Al4Se7Sn (Pmn2_1, no. 31) / r²SCAN+rVV10 / calculated spin-orbit-corrected direct band-gap energy: 2.60 eV
CdS4SnTl2 (I-42m, no. 121) / r²SCAN+rVV10 / calculated spin-orbit-corrected direct band-gap energy: 0.95 eV
H6HfK2 (P-62m, no. 189) / r2SCAN / calculated spin-orbit-corrected direct band-gap energy: 4.43 eV
HgK2N2O6 (C2/m, no. 12) / r2SCAN / calculated spin-orbit-corrected direct band-gap energy: 3.61 eV
Cu2S2Sn (Pm, no. 6) / r2SCAN / calculated spin-orbit-corrected direct band-gap energy: 0.71 eV
FRaSe (C2/m, no. 12) / r²SCAN+rVV10 / calculated spin-orbit-corrected direct band-gap energy: 2.09 eV
AcBr2NaO (P4/nmm, no. 129) / r²SCAN+rVV10 / calculated spin-orbit-corrected direct band-gap energy: 4.64 eV
CaO4SnZn (Imma, no. 74) / r2SCAN / calculated spin-orbit-corrected direct band-gap energy: 2.29 eV
C16H14AuI3N2S4 (P2_1/m, no. 11) / r²SCAN+rVV10 / calculated spin-orbit-corrected direct band-gap energy: 1.76 eV
AuCl2Cs3 (Immm, no. 71) / r²SCAN+rVV10 / calculated spin-orbit-corrected direct band-gap energy: 3.31 eV
CdO6PoRa2 (Fm-3m, no. 225) / r2SCAN / calculated spin-orbit-corrected direct band-gap energy: 0.15 eV
Sr4PbTe5 (I4/mmm) / r²SCAN+rVV10 / calculated spin-orbit-corrected direct band-gap energy: 1.00 eV
AuCuF8Rb2 (Immm, no. 71) / r2SCAN / calculated spin-orbit-corrected direct band-gap energy: 1.37 eV
Sc2Te3 (R-3m) / r²SCAN+rVV10 / calculated spin-orbit-corrected direct band-gap energy: 1.07 eV
BaGa2S6Sn (C2/c, no. 15) / r²SCAN+rVV10 / calculated spin-orbit-corrected direct band-gap energy: 0.73 eV
(UO2)2(C2O4)(OH)2·2H2O (P-1) / r²SCAN+rVV10 / calculated spin-orbit-corrected direct band-gap energy: 2.31 eV
antimony(III) oxide fluoride (P2_1/c, no. 14) / r²SCAN+rVV10 / calculated spin-orbit-corrected direct band-gap energy: 3.75 eV
LiNpO5Sr (C2/c, no. 15) / r2SCAN / calculated spin-orbit-corrected direct band-gap energy: 0.99 eV
Br5Ca3I (Cmmm, no. 65) / r²SCAN+rVV10 / calculated spin-orbit-corrected direct band-gap energy: 4.33 eV
Cs2BaI4 (C2/m) / r²SCAN+rVV10 / calculated spin-orbit-corrected direct band-gap energy: 3.77 eV
F8PoRa2 (Imm2, no. 44) / r2SCAN / calculated spin-orbit-corrected direct band-gap energy: 4.29 eV
BaAu2Te2S6 (P-1) / r²SCAN+rVV10 / calculated spin-orbit-corrected direct band-gap energy: 2.00 eV
Ba2InSbTe5 (Cmc2_1, no. 36) / r²SCAN+rVV10 / calculated spin-orbit-corrected direct band-gap energy: 1.05 eV
CdCl6RhTl (P312, no. 149) / r²SCAN+rVV10 / calculated spin-orbit-corrected direct band-gap energy: 1.94 eV